First-principles data

* Cr3KO8 (No. 12): LDA largest atomic spin magnetic moment 1.706 μB
* K3NiO8V2 (No. 164): PBE+U largest atomic spin magnetic moment 1.810 μB